Simulation summary

Cu2ZnSiTeSe3 [Cm] by r²SCAN -> net magnetic moment 0.00 μB per atom
Mn2Fe3Al4 [P-3m1] by r²SCAN -> net magnetic moment 1.49 μB per atom